Simulation summary

Al3BAs4 in P-43m, no. 215; PET-OMAD-S (machine-learned potential); mixing energy relative to AlAs and BAs in the F-43m structure: 124.0 meV per atom
AlB3As4 in P-43m, no. 215; GGA-PBE (remark: doubtful: it includes the strain energy of another functional's geometry); mixing energy relative to AlAs and BAs in the F-43m structure: 205.8 meV per atom